Calculated properties

[optB88-vdW//rev-vdW-DF2] RuO₄* → RuO₃* + O* on Ru(0001) already carrying 5.9 × 10¹⁴ NH/cm², 1.02 nm² surface supercell (remark: the same calculation in rev-vdW-DF2 missed its lab check on clean surfaces' barriers; the clean surface's value is doubtful): energy of the transition state less that on the clean surface, both relative to the gas = 0.56 eV
[rev-vdW-DF2] dissociation of adsorbed MoOCl₄ into adsorbed MoOCl₃ and Cl on Zn-precovered Mo(110) (14.3 Zn atoms per nm²), 1.12 nm² surface supercell (remark: this method missed its lab check on clean surfaces' barriers; DFT didn't follow the whole path; it binds differently on the clean surface; the clean surface's value is doubtful): energy of the transition state less that on the clean surface, both relative to the gas = 4.02 eV
[RPBE//rev-vdW-DF2] the reaction CH3OH* → CH2OH* + H* on Rh(111) precovered with 3.0 CH2CHCH2 per nm², 1.01 nm² cell (remark: it binds differently on the clean surface): energy of the transition state less that on the clean surface, both relative to the gas = 0.44 eV